Relaxed structures from a DFT study of CH3CH(CH3)N adsorbed on Al-terminated NiAl(100)

They can include metastable forms and reference structures, such as a clean host or a free molecule. Learned potentials proposed many of the starting structures, and made any amorphous part.

A slab (Al48C3H7NNi36), relaxed in rev-vdW-DF2 with the first 48 atoms held:
95
Lattice="10.3862 0 0 -3.9947 9.5872 0 0 0 27.5" pbc="T T F"
Al 1.997 0.4 6
Al 5.992 1.198 6
Al -0.399 1.997 6
Al 3.595 2.796 6
Al 7.59 3.595 6
Al 1.198 4.394 6
Al 5.193 5.193 6
Al -1.198 5.992 6
Al 2.796 6.791 6
Al 6.791 7.59 6
Al 0.399 8.389 6
Al 4.394 9.188 6
Ni 0 0 7.44
Ni 3.995 0.799 7.44
Ni 7.989 1.598 7.44
Ni 1.598 2.397 7.44
Ni 5.593 3.196 7.44
Ni -0.799 3.995 7.44
Ni 3.196 4.794 7.44
Ni 7.19 5.593 7.44
Ni 0.799 6.392 7.44
Ni 4.794 7.19 7.44
Ni -1.598 7.989 7.44
Ni 2.397 8.788 7.44
Al 1.997 0.4 8.881
Al 5.992 1.198 8.881
Al -0.399 1.997 8.881
Al 3.595 2.796 8.881
Al 7.59 3.595 8.881
Al 1.198 4.394 8.881
Al 5.193 5.193 8.881
Al -1.198 5.992 8.881
Al 2.796 6.791 8.881
Al 6.791 7.59 8.881
Al 0.399 8.389 8.881
Al 4.394 9.188 8.881
Ni 0 0 10.321
Ni 3.995 0.799 10.321
Ni 7.989 1.598 10.321
Ni 1.598 2.397 10.321
Ni 5.593 3.196 10.321
Ni -0.799 3.995 10.321
Ni 3.196 4.794 10.321
Ni 7.19 5.593 10.321
Ni 0.799 6.392 10.321
Ni 4.794 7.19 10.321
Ni -1.598 7.989 10.321
Ni 2.397 8.788 10.321
Al 2.04 0.406 11.782
Al 5.988 1.198 11.768
Al -0.375 1.993 11.762
Al 3.585 2.798 11.773
Al 7.589 3.599 11.768
Al 1.155 4.392 11.774
Al 5.187 5.202 11.773
Al -1.22 5.969 11.791
Al 2.782 6.832 11.774
Al 6.802 7.549 11.782
Al 0.412 8.418 11.792
Al 4.408 9.167 11.762
Ni 8.009 1.585 13.129
Ni 5.583 3.203 13.18
Ni 3.111 4.85 13.178
Ni 0.764 6.415 13.224
Ni -1.575 7.974 13.241
Ni -3.908 9.53 13.218
Ni 1.607 2.406 13.267
Ni -0.875 3.93 13.349
Ni 4.788 7.179 13.267
Ni 4.093 0.879 13.374
Ni 7.155 5.473 13.373
Ni 2.427 8.884 13.351
Al 2.054 0.402 14.614
Al -0.382 1.914 14.588
Al 3.577 2.897 14.62
Al 1.156 4.41 14.612
Al 5.093 5.172 14.62
Al -1.202 5.984 14.633
Al 2.765 6.824 14.612
Al 6.811 7.537 14.614
Al 0.405 8.396 14.634
Al 4.478 9.204 14.588
Al 6.086 1.258 14.748
Al 7.572 3.487 14.746
N 6.866 2.349 16.044
H 5.386 3.337 17.177
C 6.313 2.722 17.336
H 5.162 0.884 17.571
H 7.559 4.497 17.559
C 5.9 1.482 18.133
C 7.299 3.586 18.125
H 6.779 0.847 18.324
H 8.228 3.024 18.312
H 5.446 1.759 19.096
H 6.874 3.9 19.09

A slab (Al48C3H7NNi36), relaxed in rev-vdW-DF2 with the first 48 atoms held:
95
Lattice="10.3862 0 0 -3.9947 9.5872 0 0 0 27.5" pbc="T T F"
Al 1.997 0.4 6
Al 5.992 1.198 6
Al -0.399 1.997 6
Al 3.595 2.796 6
Al 7.59 3.595 6
Al 1.198 4.394 6
Al 5.193 5.193 6
Al -1.198 5.992 6
Al 2.796 6.791 6
Al 6.791 7.59 6
Al 0.399 8.389 6
Al 4.394 9.188 6
Ni 0 0 7.44
Ni 3.995 0.799 7.44
Ni 7.989 1.598 7.44
Ni 1.598 2.397 7.44
Ni 5.593 3.196 7.44
Ni -0.799 3.995 7.44
Ni 3.196 4.794 7.44
Ni 7.19 5.593 7.44
Ni 0.799 6.392 7.44
Ni 4.794 7.19 7.44
Ni -1.598 7.989 7.44
Ni 2.397 8.788 7.44
Al 1.997 0.4 8.881
Al 5.992 1.198 8.881
Al -0.399 1.997 8.881
Al 3.595 2.796 8.881
Al 7.59 3.595 8.881
Al 1.198 4.394 8.881
Al 5.193 5.193 8.881
Al -1.198 5.992 8.881
Al 2.796 6.791 8.881
Al 6.791 7.59 8.881
Al 0.399 8.389 8.881
Al 4.394 9.188 8.881
Ni 0 0 10.321
Ni 3.995 0.799 10.321
Ni 7.989 1.598 10.321
Ni 1.598 2.397 10.321
Ni 5.593 3.196 10.321
Ni -0.799 3.995 10.321
Ni 3.196 4.794 10.321
Ni 7.19 5.593 10.321
Ni 0.799 6.392 10.321
Ni 4.794 7.19 10.321
Ni -1.598 7.989 10.321
Ni 2.397 8.788 10.321
Al 1.998 0.396 11.768
Al 6.003 1.196 11.772
Al -0.423 2.002 11.762
Al 3.599 2.797 11.768
Al 7.548 3.589 11.782
Al 1.185 4.414 11.762
Al 5.18 5.164 11.791
Al -1.209 6.033 11.782
Al 2.811 6.749 11.774
Al 6.813 7.613 11.791
Al 0.406 8.379 11.772
Al 4.438 9.19 11.774
Ni 1.579 2.41 13.131
Ni 4.006 0.791 13.18
Ni -0.886 4.053 13.216
Ni 7.167 5.608 13.241
Ni 4.829 7.167 13.223
Ni 2.482 8.731 13.178
Ni 7.983 1.589 13.267
Ni 0.805 6.401 13.267
Ni 0.076 0.065 13.351
Ni 5.495 3.117 13.374
Ni 3.165 4.697 13.351
Ni -1.562 8.11 13.374
Al 6.013 1.097 14.618
Al -0.417 2.082 14.589
Al 7.534 3.593 14.614
Al 1.114 4.377 14.589
Al 5.188 5.187 14.634
Al -1.218 6.044 14.614
Al 2.828 6.758 14.612
Al 6.795 7.597 14.634
Al 0.501 8.409 14.618
Al 4.436 9.171 14.612
Al 2.016 0.508 14.747
Al 3.502 2.737 14.748
N 2.732 1.64 16.045
H 4.232 0.644 17.143
C 3.307 1.257 17.324
H 4.463 3.091 17.557
H -1.926 9.063 17.552
C 2.338 0.382 18.122
C 3.733 2.488 18.125
H 1.411 0.94 18.332
H 2.857 3.123 18.335
H 2.781 0.06 19.076
H 4.201 2.204 19.079

A slab (Al48C3H7NNi36), relaxed in rev-vdW-DF2 with the first 48 atoms held:
95
Lattice="10.3862 0 0 -3.9947 9.5872 0 0 0 27.5" pbc="T T F"
Al 1.997 0.4 6
Al 5.992 1.198 6
Al -0.399 1.997 6
Al 3.595 2.796 6
Al 7.59 3.595 6
Al 1.198 4.394 6
Al 5.193 5.193 6
Al -1.198 5.992 6
Al 2.796 6.791 6
Al 6.791 7.59 6
Al 0.399 8.389 6
Al 4.394 9.188 6
Ni 0 0 7.44
Ni 3.995 0.799 7.44
Ni 7.989 1.598 7.44
Ni 1.598 2.397 7.44
Ni 5.593 3.196 7.44
Ni -0.799 3.995 7.44
Ni 3.196 4.794 7.44
Ni 7.19 5.593 7.44
Ni 0.799 6.392 7.44
Ni 4.794 7.19 7.44
Ni -1.598 7.989 7.44
Ni 2.397 8.788 7.44
Al 1.997 0.4 8.881
Al 5.992 1.198 8.881
Al -0.399 1.997 8.881
Al 3.595 2.796 8.881
Al 7.59 3.595 8.881
Al 1.198 4.394 8.881
Al 5.193 5.193 8.881
Al -1.198 5.992 8.881
Al 2.796 6.791 8.881
Al 6.791 7.59 8.881
Al 0.399 8.389 8.881
Al 4.394 9.188 8.881
Ni 0 0 10.321
Ni 3.995 0.799 10.321
Ni 7.989 1.598 10.321
Ni 1.598 2.397 10.321
Ni 5.593 3.196 10.321
Ni -0.799 3.995 10.321
Ni 3.196 4.794 10.321
Ni 7.19 5.593 10.321
Ni 0.799 6.392 10.321
Ni 4.794 7.19 10.321
Ni -1.598 7.989 10.321
Ni 2.397 8.788 10.321
Al 2.022 0.395 11.762
Al 5.981 1.2 11.773
Al -0.4 2.001 11.768
Al 3.552 2.794 11.774
Al 7.584 3.604 11.773
Al 1.176 4.371 11.791
Al 5.179 5.234 11.774
Al -1.188 5.951 11.782
Al 2.809 6.82 11.791
Al 6.805 7.569 11.762
Al 0.442 8.395 11.782
Al 4.39 9.187 11.768
Ni -3.975 9.574 13.13
Ni 7.979 1.605 13.18
Ni 5.508 3.252 13.178
Ni 3.16 4.817 13.224
Ni 0.822 6.376 13.241
Ni -1.511 7.932 13.218
Ni 4.003 0.808 13.267
Ni 7.185 5.581 13.267
Ni 1.522 2.332 13.35
Ni -0.835 3.874 13.373
Ni 4.824 7.286 13.35
Ni 2.494 8.868 13.374
Al 2.014 0.316 14.588
Al 5.973 1.299 14.62
Al 3.553 2.812 14.612
Al 7.489 3.574 14.62
Al 1.194 4.386 14.634
Al 5.162 5.226 14.612
Al -1.179 5.94 14.614
Al 2.802 6.798 14.634
Al 6.875 7.606 14.588
Al 0.456 8.391 14.614
Al -0.418 1.888 14.747
Al 4.488 9.247 14.747
N 9.259 0.752 16.044
H 7.776 1.742 17.171
C 8.701 1.124 17.334
H -0.435 2.896 17.564
H 3.548 8.878 17.564
C -0.701 1.986 18.128
C 4.287 9.473 18.128
H 0.225 1.422 18.321
H 5.163 8.833 18.32
H 7.827 0.162 19.091
H 9.255 2.3 19.091

A slab (Al48C3H7NNi36), relaxed in rev-vdW-DF2 with the first 48 atoms held:
95
Lattice="10.3862 0 0 -3.9947 9.5872 0 0 0 27.5" pbc="T T F"
Al 1.997 0.4 6
Al 5.992 1.198 6
Al -0.399 1.997 6
Al 3.595 2.796 6
Al 7.59 3.595 6
Al 1.198 4.394 6
Al 5.193 5.193 6
Al -1.198 5.992 6
Al 2.796 6.791 6
Al 6.791 7.59 6
Al 0.399 8.389 6
Al 4.394 9.188 6
Ni 0 0 7.44
Ni 3.995 0.799 7.44
Ni 7.989 1.598 7.44
Ni 1.598 2.397 7.44
Ni 5.593 3.196 7.44
Ni -0.799 3.995 7.44
Ni 3.196 4.794 7.44
Ni 7.19 5.593 7.44
Ni 0.799 6.392 7.44
Ni 4.794 7.19 7.44
Ni -1.598 7.989 7.44
Ni 2.397 8.788 7.44
Al 1.997 0.4 8.881
Al 5.992 1.198 8.881
Al -0.399 1.997 8.881
Al 3.595 2.796 8.881
Al 7.59 3.595 8.881
Al 1.198 4.394 8.881
Al 5.193 5.193 8.881
Al -1.198 5.992 8.881
Al 2.796 6.791 8.881
Al 6.791 7.59 8.881
Al 0.399 8.389 8.881
Al 4.394 9.188 8.881
Ni 0 0 10.321
Ni 3.995 0.799 10.321
Ni 7.989 1.598 10.321
Ni 1.598 2.397 10.321
Ni 5.593 3.196 10.321
Ni -0.799 3.995 10.321
Ni 3.196 4.794 10.321
Ni 7.19 5.593 10.321
Ni 0.799 6.392 10.321
Ni 4.794 7.19 10.321
Ni -1.598 7.989 10.321
Ni 2.397 8.788 10.321
Al 2.776 6.799 11.739
Al 1.973 0.415 11.76
Al -0.46 1.957 11.833
Al 3.603 2.818 11.769
Al 7.578 3.568 11.813
Al 1.184 4.393 11.761
Al 5.225 5.141 11.768
Al -1.23 5.98 11.79
Al 6.843 7.573 11.753
Al 0.437 8.43 11.765
Al 4.389 9.222 11.779
Al 6.037 1.228 11.855
Ni 4.824 7.163 12.942
Ni 3.962 0.898 13.219
Ni 1.575 2.397 13.177
Ni -0.777 4.007 13.247
Ni 3.184 4.835 13.202
Ni 0.79 6.418 13.207
Ni -1.518 8.065 13.151
Ni 2.442 8.736 13.317
Ni 5.477 3.296 13.447
Ni 6.376 9.491 13.379
Ni 7.135 5.402 13.491
Ni 8.086 1.163 13.723
Al 6.988 7.522 14.54
Al 2.02 0.41 14.625
Al 7.633 3.358 14.586
Al 1.188 4.381 14.642
Al -1.157 6.006 14.609
Al 2.661 6.722 14.644
Al 0.377 8.434 14.635
Al 5.899 1.169 14.656
Al -0.304 1.995 14.671
Al 3.486 2.866 14.676
Al 5.038 5.49 14.709
Al 4.489 8.644 14.805
N 4.14 6.931 15.87
C 4.031 6.833 17.351
H 2.237 8.073 17.476
H 3.475 5.901 17.583
H 5.971 5.866 17.6
H 3.766 8.961 17.708
H 6.006 7.638 17.775
C 3.243 8.01 17.919
C 5.414 6.733 17.991
H 3.133 7.923 19.011
H 5.335 6.624 19.083

A slab (Al48C3H7NNi36), relaxed in rev-vdW-DF2 with the first 48 atoms held:
95
Lattice="10.3862 0 0 -3.9947 9.5872 0 0 0 27.5" pbc="T T F"
Al 1.997 0.4 6
Al 5.992 1.198 6
Al -0.399 1.997 6
Al 3.595 2.796 6
Al 7.59 3.595 6
Al 1.198 4.394 6
Al 5.193 5.193 6
Al -1.198 5.992 6
Al 2.796 6.791 6
Al 6.791 7.59 6
Al 0.399 8.389 6
Al 4.394 9.188 6
Ni 0 0 7.44
Ni 3.995 0.799 7.44
Ni 7.989 1.598 7.44
Ni 1.598 2.397 7.44
Ni 5.593 3.196 7.44
Ni -0.799 3.995 7.44
Ni 3.196 4.794 7.44
Ni 7.19 5.593 7.44
Ni 0.799 6.392 7.44
Ni 4.794 7.19 7.44
Ni -1.598 7.989 7.44
Ni 2.397 8.788 7.44
Al 1.997 0.4 8.881
Al 5.992 1.198 8.881
Al -0.399 1.997 8.881
Al 3.595 2.796 8.881
Al 7.59 3.595 8.881
Al 1.198 4.394 8.881
Al 5.193 5.193 8.881
Al -1.198 5.992 8.881
Al 2.796 6.791 8.881
Al 6.791 7.59 8.881
Al 0.399 8.389 8.881
Al 4.394 9.188 8.881
Ni 0 0 10.321
Ni 3.995 0.799 10.321
Ni 7.989 1.598 10.321
Ni 1.598 2.397 10.321
Ni 5.593 3.196 10.321
Ni -0.799 3.995 10.321
Ni 3.196 4.794 10.321
Ni 7.19 5.593 10.321
Ni 0.799 6.392 10.321
Ni 4.794 7.19 10.321
Ni -1.598 7.989 10.321
Ni 2.397 8.788 10.321
Al 2.001 0.4 11.768
Al 5.95 1.192 11.782
Al -0.413 2.018 11.762
Al 3.583 2.767 11.791
Al 7.579 3.637 11.782
Al 1.213 4.353 11.774
Al 5.215 5.216 11.791
Al -1.192 5.983 11.773
Al 2.84 6.793 11.774
Al 6.792 7.586 11.768
Al 0.41 8.387 11.773
Al 4.37 9.192 11.762
Ni 10.367 0.013 13.13
Ni 7.903 1.656 13.217
Ni 5.569 3.211 13.241
Ni 3.231 4.77 13.224
Ni 0.884 6.335 13.178
Ni -1.587 7.982 13.18
Ni -0.793 4.006 13.267
Ni 2.389 8.779 13.267
Ni 3.897 0.72 13.373
Ni 1.567 2.302 13.35
Ni 7.226 5.713 13.374
Ni 4.87 7.255 13.351
Al 5.936 1.196 14.614
Al -0.484 1.981 14.588
Al 3.59 2.789 14.634
Al 7.57 3.648 14.614
Al 1.23 4.362 14.612
Al 5.197 5.2 14.634
Al -1.098 6.013 14.619
Al 2.838 6.774 14.612
Al 0.419 8.288 14.619
Al 4.377 9.272 14.588
Al 1.903 0.341 14.747
Al 6.809 7.7 14.747
N -2.865 8.835 16.044
H -1.373 7.839 17.154
C -2.297 8.456 17.328
H 2.858 0.701 17.556
H 6.841 6.683 17.559
C 2.125 0.103 18.124
C 7.113 7.59 18.126
H 1.251 0.742 18.329
H 6.188 8.153 18.33
H -2.835 7.27 19.083
H -1.405 9.409 19.081
